{"compound": "reaction Ir(C2H4)2(Cp)* + O* → Ir(C2H4)2* + cyclo[CH(O)CHCHCHCH]* on Ir(100)", "method": "optB88-vdW//rev-vdW-DF2", "remark": "the same calculation in rev-vdW-DF2 missed its lab check; the path may rise further; a lower minimum lies just before the saddle; only an estimate, as no saddle converged", "barrier height from the separately adsorbed reactants [eV]": 0.29}
{"compound": "the reaction CH3CH2OH* + F* → CH3CH2O* + HF* on Rh(111) precovered with 9.9 F per nm²", "system": "1.01 nm² cell", "method": "optB88-vdW//rev-vdW-DF2", "remark": "the same calculation in rev-vdW-DF2 missed its lab check on clean surfaces' barriers", "barrier height from the separately adsorbed reactants [eV]": 0.67}